When germanium on the gallium site with added hydrogen near the interface of a-SiO2 on a-InGaZnO4 (d_int = 2.5 Å (in a-InGaZnO4, from interface #1)) is calculated with r2SCAN (remark: one site in one model; shallow levels aren't counted), the stable charge across the gap of amorphous InGaZnO4 is 2 e.
When O vacancy with added F near the amorphous Al2O3/amorphous InGaZnO4 interface (d_int = 0.6 Å (in a-Al2O3, from interface #1)) is calculated with r2SCAN (remark: one site in one model; shallow levels aren't counted), the stable charge across the gap of amorphous InGaZnO4 is 1 e.
When O vacancy near the amorphous HfO2/amorphous InGaZnO4 interface (1.4 Å deep in the a-InGaZnO4 layer measured from interface 1, bonded to 1 Ga and 2 Zn) is calculated with HISS (remark: one site in one model; shallow levels aren't counted; includes a wider rearrangement of the stack; a lower structure may be missing), the stable charge across the gap of amorphous InGaZnO4 is 2 e.